Calculated properties

r2SCAN meta-GGA run on Zn₅Ba₄As₄O₃ (space group Pmna, No. 53) finished: atomic volume = 21.4 Å^3/atom
r2SCAN meta-GGA run on (112)-oriented Zn₂PtTa₄ surface (space group Cmmm, No. 65) finished: work function = 4.28 eV
the study of a defect (r2SCAN, along one configuration coordinate) run on AgPHSF (space group P2₁/c, No. 14), palladium incorporated on the silver sublattice finished: width of the acceptor-related luminescence band at room temperature = 0.58 eV, total Huang-Rhys (HR) factor of the defect centre = 26.0
HSE06 hybrid DFT run on CaSrBa₂Li₂Si₂N₆ (space group C2/c, No. 15) finished: calculated direct gap E_g^dir = 2.77 eV